Simulation summary

Q: What does LDA + Kubo-Greenwood on PBEsol geometries give for randomly distributed W_Ta substitutional defects in Ta2N (tantalum nitride) in P-3m1 (12.1 per 100 lattice sites, or 18% of the Ta sites, atoms at rest, averaged over directions) (remark: not checked against measurements; a cell changed shape, which a film might not allow)?
A: The residual (zero-temperature) resistivity is 29.3 micro-ohm cm and the ratio of residual resistivity ρ0 to defect content is 2.4 μΩ cm per % of sites.

Q: What does r2SCAN + Kubo-Greenwood on PBEsol geometries give for randomly placed Si atoms on Pd sites in PdSi in Pnma (6.2 per 100 lattice sites, or 12% of the Pd sites, atoms at rest, averaged over directions) (remark: not checked against measurements; a cell changed shape, which a film might not allow)?
A: The residual (zero-temperature) resistivity is 109 micro-ohm cm and the ratio of residual resistivity ρ0 to defect content is 17 μΩ cm per % of sites.

Q: What does r2SCAN + Kubo-Greenwood on PBEsol geometries give for chemical (antisite) disorder in Al2Ca intermetallic in Fd-3m (long-range order parameter 0.76, where 1 is ordered and 0 random, atoms at rest, averaged over directions) (remark: not checked against measurements)?
A: The residual (zero-temperature) resistivity is 89.0 micro-ohm cm.

Q: What does r2SCAN + Kubo-Greenwood on PBEsol geometries give for randomly distributed B_Si substitutional defects in CoSi2 (cobalt silicide) in Fm-3m (2.9 per 100 lattice sites, or 4% of the Si sites, atoms at rest, averaged over directions) (remark: not checked against measurements)?
A: The residual (zero-temperature) resistivity is 63.0 micro-ohm cm and the ratio of residual resistivity ρ0 to defect content is 22 μΩ cm per % of sites.

Task: estimate the PBEsol + Kubo-Greenwood result for amorphous ZrN (melt-quenched, atoms at rest) (remark: the same calculation in r2SCAN missed its lab check on glasses; the true value may be far higher, owing to localization; a learned potential made the glass).
Answer: ρ(T → 0) 314 micro-ohm cm

Task: estimate the PBEsol + Kubo-Greenwood result for randomly placed Ni atoms on Si sites in NiSi in Pnma (12.0 per 100 lattice sites, or 24% of the Si sites, atoms at rest, averaged over directions) (remark: not checked against measurements; the lattice partly rebuilt itself on relaxing; a cell changed shape, which a film might not allow).
Answer: residual (zero-temperature) resistivity 83.9 micro-ohm cm and ratio of residual resistivity ρ0 to defect content 7.0 μΩ cm per % of sites

Q: What does PBEsol + Kubo-Greenwood give for randomly distributed Si_Hf substitutional defects in HfN (hafnium nitride) in Fm-3m (5.8 per 100 lattice sites, or 12% of the Hf sites, atoms at rest, averaged over directions) (remark: not checked against measurements)?
A: The residual (zero-temperature) resistivity is 56.7 micro-ohm cm and the ratio of residual resistivity ρ0 to defect content is 9.8 μΩ cm per % of sites.

Task: estimate the PBEsol + Kubo-Greenwood result for randomly distributed Al_Cu substitutional defects in CuAl intermetallic in C2/m (6.0 per 100 lattice sites, or 12% of the Cu sites, atoms at rest, averaged over directions) (remark: not checked against measurements; the extrapolation to zero broadening is over 20% unsure).
Answer: residual (zero-temperature) resistivity 17.1 micro-ohm cm and ratio of residual resistivity ρ0 to defect content 2.9 μΩ cm per % of sites

Q: What does r2SCAN + Kubo-Greenwood on PBEsol geometries give for randomly placed interstitial O atoms in RhSi in Pnma (6.0 per 100 lattice sites, atoms at rest, averaged over directions) (remark: not checked against measurements; the host has few or slow carriers, so it may be off severalfold; many defects may have changed form on relaxing)?
A: The residual (zero-temperature) resistivity is 207 micro-ohm cm and the ratio of residual resistivity ρ0 to defect content is 34 μΩ cm per % of sites.

Task: estimate the r2SCAN + Kubo-Greenwood on PBEsol geometries result for random vacancies on the Sc sublattice of Al3Sc intermetallic in Pm-3m (2.9 per 100 lattice sites, or 12% of the Sc sites, atoms at rest, averaged over directions) (remark: not checked against measurements).
Answer: residual (zero-temperature) resistivity 32.8 micro-ohm cm and ratio of residual resistivity ρ0 to defect content 11 μΩ cm per % of sites

Task: estimate the PBEsol + Kubo-Greenwood result for chemical (antisite) disorder in PtSi (platinum silicide) in Pnma (long-range order parameter 0.50, where 1 is ordered and 0 random, atoms at rest, averaged over directions) (remark: not checked against measurements; the perfect host distorts too; part may come from the host's own distortion; the lattice partly rebuilt itself on relaxing; a cell changed shape, which a film might not allow; not fully relaxed).
Answer: residual (zero-temperature) resistivity 191 micro-ohm cm